[LDA] AlIn3N2As2 (Cm): formation energy = -0.16 eV per atom
[HISS] TaNb3AsBi3 (Pmm2), uniaxial [010] strain of +2.4%: N(E) within ~0.2 eV of E_F = 0.199 states/eV per atom, elastic strain energy = 4.642 meV/atom, uniaxial stress (tension positive) = 2.954 GPa
[r²SCAN] ordered AlAs0.2Sb0.8 (R3m), at a pressure of 3 GPa (remark: without LO-TO splitting): highest optical phonon frequency at Γ = 377 1/cm
[HSE] Ti10PbSi (titanium lead silicide) (C2/m): N(E) within ~0.4 eV of E_F = 0.699 states/eV per atom